Computed values

GdFeO3-type SRO / DFT (PBEsol) / formation energy: -1.89 eV per atom
WMoN2 (space group P-6m2) / PET-OMAD-S (machine-learned potential) / formation energy: -0.43 eV per atom
GePt6Si2 (space group No. 174) / PET-MAD-S 1.6 (machine-learned potential) / formation energy: -0.55 eV per atom
TiNbN2 (space group P3m1) / DFT (PBEsol) (remark: doubtful: it includes the strain energy of another functional's geometry) / formation energy: -1.38 eV per atom
ordered Ba0.1Sr0.1Ca0.8 (space group No. 83) / DFT (PBE) (remark: doubtful: it includes the strain energy of another functional's geometry) / formation energy: 0.02 eV per atom
β-indium monoselenide, ultrathin sheet, 1L / PBE+D3(BJ) / formation energy: -0.41 eV per atom
Bi3SbSe2Te4 (space group No. 8) / SevenNet-0+D3(BJ) (machine-learned potential) / formation energy: -0.28 eV per atom
CN2NbW2 (space group No. 5) / DFT (PBEsol) / formation energy: -0.64 eV per atom
Ge2SSe3Sn2 (space group No. 6) / PET-MAD-S 1.6 (machine-learned potential) (remark: doubtful: it includes the strain energy of another functional's geometry) / formation energy: -0.33 eV per atom
ordered GaP0.5As0.5 (space group No. 156) / revPBE / formation energy: -0.37 eV per atom
ZrVS8 (space group P422) / TPSS (remark: doubtful: it includes the strain energy of another functional's geometry) / formation energy: -0.62 eV per atom
berlinite AlPO4 (space group P3121) / DFT (PBE) / formation energy: -2.66 eV per atom; vs measured: formation enthalpy = -1733.9 kJ/mol (berlinite, single crystal, 298 K)
ordered Ge0.4Si0.6 (space group No. 12) / PET-OMAD-S (machine-learned potential) / formation energy: 0.01 eV per atom
HfCoNiSi2 (space group I-4m2) / r2SCAN meta-GGA / formation energy: -0.72 eV per atom
CoGe2Ni (space group No. 31) / BLYP (remark: doubtful: it includes the strain energy of another functional's geometry) / formation energy: -0.11 eV per atom
MoNi2Si8Ti4W (space group No. 8) / PET-OMat-S (machine-learned potential) / formation energy: -0.43 eV per atom
ordered W0.5Mo0.5O3 (space group No. 6), ultrathin sheet, 1L / rVV10 / formation energy: -2.13 eV per atom
ordered InSe0.5S0.5 (space group No. 160) / r2SCAN+D3(BJ) / formation energy: -0.71 eV per atom
Mg2Se3TeZn2 (space group No. 160) / DFT (PBEsol) / formation energy: -0.79 eV per atom
InN3Ti2 (space group No. 164) / DFT (PBEsol) / formation energy: -1.12 eV per atom
S7Sb8Se4Te (space group No. 6) / r2SCAN+rVV10 (remark: doubtful: it includes the strain energy of another functional's geometry) / formation energy: -0.31 eV per atom
ordered Zr0.5Ti0.5Si (space group No. 11) / DFT (PBEsol) / formation energy: -0.90 eV per atom
MgCdZn2Se2S2 (space group Cm) / DFT (PBEsol) / formation energy: -0.84 eV per atom
NbO8Ti2W (space group No. 6) / DFT (PBE) / formation energy: -2.59 eV per atom